Calculated properties

Task: estimate the r²SCAN+rVV10 result for a bilayer of GaSe-type GaInTe2 (Te-Ga-In-Te from the bottom) on GaSe-type GaInTe2 (Te-In-Ga-Te from the bottom) with its upper layer shifted 1/6 of the cell's long diagonal from AbbA AccA stacking (sites lettered from the bottom, anions in capitals, AbbA BaaB is at 1/3) (remark: not checked against measurements).
Answer: E − E(AbbA BaaB) 58.28 meV per unit cell and d_int (distance between the layers' facing atomic planes) 3.978 Å

Task: estimate the r2SCAN meta-GGA result for P_S at the S core of the 30° Shockley partial dislocation in cubic ZnS [F-43m, #216] (Burgers vector 1/6⟨112⟩, line along ⟨110⟩, glide plane (111), core structure: glide set, unreconstructed, one defect per 15.2 Å of line) (remark: not checked against measurements; includes the potential of a charged line, which depends on the cell).
Answer: charge transition level ε(+1/-1) at the dislocation core, relative to the bulk VBM 1.84 eV

Task: estimate the binary-encounter-Bethe (BEB) theory on G0W0 levels//ωB97X-D3(BJ) result for gaseous SiCl(OMe) (name: chloro(methoxo)silicon) (remark: not checked against measurements).
Answer: total electron ionization cross section at 10 eV 0.0216 Å², total electron ionization cross section at 12 eV 0.413 Å², total electron ionization cross section at 15 eV 1.77 Å², total electron ionization cross section at 20 eV 4.34 Å², total electron ionization cross section at 30 eV 7.93 Å² and total electron ionization cross section at 50 eV 10.8 Å²

Q: What does ωB97X-D3(BJ) give for the transition state for conversion of Nb(NH2)Cl4 and NH3 into Nb(NH2)2Cl3 and HCl by homogeneous vapor-phase protonolysis (on the singlet surface)?
A: The interatomic distance R(Nb-Cl) of the cleaving bond is 3.23 Å, the order of the breaking niobium-chlorine bond from Mayer analysis is 0.24, the interatomic distance R(H-N) of the cleaving bond is 1.69 Å, the order of the breaking hydrogen-nitrogen bond from Mayer analysis is 0.11, the r(Nb–N) for the bond being formed is 2.05 Å and the Nb–N Mayer bond order (forming bond) is 0.91.

Q: What does r2SCAN meta-GGA give for B replacing C neighboring B replacing C (BC–BC) in 4H-SiC [P63mc, #186] (4H polytype, charge 0, on the C site with 4 Si at 1.89 Å, atom: B with 4 Si at 1.93 to 2.05 Å, part of the defect)?
A: The ground-state Bader charge of B is -2.13 e.

Q: What does a mean-field microkinetic model on optB88-vdW//rev-vdW-DF2 (worse than guessing on published processes) give for thermal ALD of Mo on Mo(111) from Mo(PhEt)2, then H2 (doses: 10 Pa for 2 s then 100 Pa for 10 s, with 5 s purges, PhEt: ethylbenzene) (remark: this model missed its lab check; the precursor already loosens a ligand as it lands; the model has no sink for the precursor's carbon, so any that stays limits growth; no growth of Mo, with solid C favoured; that may be false, as this functional puts deposition too far uphill; a gap in growth may be false, as a full layer can jam in the model)?
A: The net Mo deposition per ALD cycle at 300 °C is 0.00 atoms/nm² and the net Mo deposition per ALD cycle at 400 °C is 0.00 atoms/nm².

Q: What does transition-state theory with Eckart tunneling on PW6B95-D3(BJ)//ωB97X-D3(BJ) give for the gas-phase reaction Al(C2H5)2(OH) + H2O → Al(C2H5)(OH)2 + C2H6 (remark: the same calculation in ωB97M-V missed its lab check on rates; overstated, as the saddle lies below the reactants)?
A: The log10 k at 100 °C (high-pressure limit, k in cm³ molecule⁻¹ s⁻¹) is -12.9, the log10 k at 200 °C (high-pressure limit, k in cm³ molecule⁻¹ s⁻¹) is -13.0, the log10 k at 300 °C (high-pressure limit, k in cm³ molecule⁻¹ s⁻¹) is -13.1 and the log10 k at 400 °C (high-pressure limit, k in cm³ molecule⁻¹ s⁻¹) is -13.1.

Task: estimate the r²SCAN on HSE06 geometries result for Sc on Hf's site in HfZrO4 [Pc] (polar orthorhombic phase, Hf and Zr in alternate (001) planes, charge 0, spin 1/2, about C1 symmetry, nucleus: O with 1 Hf at 2.02 Å, 1 Zr at 2.12 Å and 1 Sc at 2.16 Å, 2.69 Å from the atom with the most spin) (remark: a lower, rearranged state exists).
Answer: local spin population from Voronoi analysis 0.066 electrons